First-principles data

Compound & Space group & Case & Functional & Result \\
\hline
HfZrO4 & Pc & Al on Hf's site next to a vacancy of O, polar orthorhombic phase, Hf and Zr in alternate (001) planes, charge 0, spin 1/2, on the O site with 2 Hf and 2 Zr at a mean 2.19 Å, about C1 symmetry, nucleus: Zr with 6 O at 2.04 to 2.28 Å, 3.45 Å from the atom with the most spin & PBEsol on HSE06 geometries & net spin within the atom's Voronoi cell 0.158 electrons \\
m-ZrO₂ & - & F atom occupying an O lattice site, charge 0, spin 1/2, on the O site with 3 Zr at a mean 2.09 Å, about C1 symmetry, nucleus: Zr with 7 O at 2.07 to 2.29 Å, 3.32 Å from the atom with the most spin & hybrid DFT (HSE06) & net spin within the atom's Voronoi cell 0.064 electrons; l = 0 projected spin population in the atom's PAW sphere 0.005 electrons; d contribution to the site's PAW-sphere spin magnetisation 0.044 electrons \\